Calculations on orthorhombic AlB2N2P in Imm2 ((001) in-plane biaxial strain of -1.2%) with PBE+D3(BJ) yield a DOS near E_F (about ±0.2 eV) of 0.093 states/eV per atom.